DFT results

We ran PBEsol+DMFT on a thin (101)-oriented layer of Fe6Co2N (thickness: approx. 8 Å, indexing: ordered cell) and found that its maximum long-time d-shell magnetic moment in the paramagnetic phase is 2.235 Bohr magnetons and its maximum instantaneous local moment of a d shell is 2.594 Bohr magnetons.

We ran PBEsol+DMFT on MnAu3 (I4/mmm) and found that its maximum long-time d-shell magnetic moment in the paramagnetic phase is 3.896 Bohr magnetons and its maximum instantaneous local moment of a d shell is 3.977 Bohr magnetons.

When YCuMnTe3 (Cmcm) is calculated with PBEsol+DMFT, the maximum long-time d-shell magnetic moment in the paramagnetic phase is 4.179 Bohr magnetons and the maximum instantaneous local moment of a d shell is 4.238 Bohr magnetons.

We ran PBEsol+DMFT on substitutional Si on the As site (SiAs) in Cu3As2O8 (P-1) (1 of 4 replaced) (remark: not the ground state) and found that its maximum long-time d-shell magnetic moment in the paramagnetic phase is 0.927 Bohr magnetons and its maximum instantaneous local moment of a d shell is 0.982 Bohr magnetons.

When a (100) slab of MgTaRh2 (I4/mmm) (thickness t = 4.2 Å) is calculated with PBEsol+DMFT, the maximum long-time d-shell magnetic moment in the paramagnetic phase is 0.054 Bohr magnetons, the maximum instantaneous local moment of a d shell is 1.180 Bohr magnetons and the effective mass enhancement is 1.050.

When a (001) slab of ordered Zr0.6Ti0.4N (I4/mmm) (thickness t = 11.1 Å) is calculated with PBEsol+DMFT, the maximum long-time d-shell magnetic moment in the paramagnetic phase is 0.163 Bohr magnetons, the maximum instantaneous local moment of a d shell is 1.468 Bohr magnetons and the effective mass enhancement is 1.178.

We ran PBEsol+DMFT on a neutral Ca-site vacancy (VCa) in CaCuF6 (R-3) (cell size N_atoms = 32) and found that its maximum long-time d-shell magnetic moment in the paramagnetic phase is 1.387 Bohr magnetons and its maximum instantaneous local moment of a d shell is 1.501 Bohr magnetons.

When FeCo2Ni2 (I4mm) is calculated with PBEsol+DMFT, the maximum long-time d-shell magnetic moment in the paramagnetic phase is 1.881 Bohr magnetons and the maximum instantaneous local moment of a d shell is 2.430 Bohr magnetons.

When Ca2NiZn7 (C222) is calculated with PBEsol+DMFT, the maximum long-time d-shell magnetic moment in the paramagnetic phase is 0.060 Bohr magnetons and the maximum instantaneous local moment of a d shell is 0.888 Bohr magnetons.

When TiCu2 (P63/mmc) is calculated with PBEsol+DMFT, the maximum long-time d-shell magnetic moment in the paramagnetic phase is 0.739 Bohr magnetons and the maximum instantaneous local moment of a d shell is 1.793 Bohr magnetons.

We ran PBEsol+DMFT on a neutral Se vacancy in Hf6FeSe2 (P31m) (27-atom cell) and found that its maximum long-time d-shell magnetic moment in the paramagnetic phase is 0.253 Bohr magnetons and its maximum instantaneous local moment of a d shell is 1.748 Bohr magnetons.

When a (010) slab of HfMnO4 (P2/c) (thickness t = 5.1 Å) is calculated with PBEsol+DMFT (remark: not the ground state), the maximum long-time d-shell magnetic moment in the paramagnetic phase is 2.892 Bohr magnetons and the maximum instantaneous local moment of a d shell is 3.100 Bohr magnetons.

When Cu7BiO12 (Im-3) is calculated with PBEsol+DMFT, the maximum long-time d-shell magnetic moment in the paramagnetic phase is 0.160 Bohr magnetons and the maximum instantaneous local moment of a d shell is 0.988 Bohr magnetons.

When a (010) slab of MnFe3Co (Imm2) (thickness t = 5.2 Å) is calculated with PBEsol+DMFT, the maximum long-time d-shell magnetic moment in the paramagnetic phase is 3.354 Bohr magnetons and the maximum instantaneous local moment of a d shell is 3.554 Bohr magnetons.

We ran PBEsol+DMFT on TiMnSb (Pnma) and found that its maximum long-time d-shell magnetic moment in the paramagnetic phase is 2.807 Bohr magnetons and its maximum instantaneous local moment of a d shell is 3.156 Bohr magnetons.

When Sc substituting for Nb (14-fold site) in Nb4W2Mo3 (P-3m1) (1 in 16) is calculated with PBEsol+DMFT, the maximum long-time d-shell magnetic moment in the paramagnetic phase is 0.075 Bohr magnetons and the maximum instantaneous local moment of a d shell is 1.756 Bohr magnetons.

When Ti4Fe3Rh (P4/mmm) is calculated with PBEsol+DMFT, the maximum long-time d-shell magnetic moment in the paramagnetic phase is 0.370 Bohr magnetons, the maximum instantaneous local moment of a d shell is 1.724 Bohr magnetons and the effective mass enhancement is 1.440.

We ran PBEsol+DMFT on Cu3Nb2O8 (P-1) (remark: not the ground state) and found that its maximum long-time d-shell magnetic moment in the paramagnetic phase is 0.927 Bohr magnetons and its maximum instantaneous local moment of a d shell is 0.979 Bohr magnetons.

We ran PBEsol+DMFT on substitutional Ge on the Si site (GeSi) (next to 3 Co and 1 Ni) in Hf2CoNiSi2 (R3m) (1 of 8 replaced) and found that its maximum long-time d-shell magnetic moment in the paramagnetic phase is 0.332 Bohr magnetons and its maximum instantaneous local moment of a d shell is 1.393 Bohr magnetons.

We ran PBEsol+DMFT on TiMnO4 (P2/c) (remark: not the ground state) and found that its maximum long-time d-shell magnetic moment in the paramagnetic phase is 2.917 Bohr magnetons and its maximum instantaneous local moment of a d shell is 3.118 Bohr magnetons.

When PdCoGe (P-62m) is calculated with PBEsol+DMFT (remark: not the ground state), the maximum long-time d-shell magnetic moment in the paramagnetic phase is 0.895 Bohr magnetons and the maximum instantaneous local moment of a d shell is 1.584 Bohr magnetons.

When substitutional Ga on the vanadium site (Ga_V) (site 3 of 3) in BaV3O8 (P21/m) (1 of 12 replaced) is calculated with PBEsol+DMFT, the maximum long-time d-shell magnetic moment in the paramagnetic phase is 0.926 Bohr magnetons and the maximum instantaneous local moment of a d shell is 1.609 Bohr magnetons.

When MnFe3Ni2 (P4mm) is calculated with PBEsol+DMFT, the maximum long-time d-shell magnetic moment in the paramagnetic phase is 3.159 Bohr magnetons and the maximum instantaneous local moment of a d shell is 3.419 Bohr magnetons.

We ran PBEsol+DMFT on ZrTiSi (I4/mmm) and found that its maximum long-time d-shell magnetic moment in the paramagnetic phase is 0.306 Bohr magnetons, its maximum instantaneous local moment of a d shell is 1.659 Bohr magnetons and its effective mass enhancement is 1.226.